Simulation summary

- HfPS (space group P4/nmm): PBEsol (remark: doubtful) product of resistivity and electron mean free path along the c direction 57.83 10⁻¹⁶ Ω m²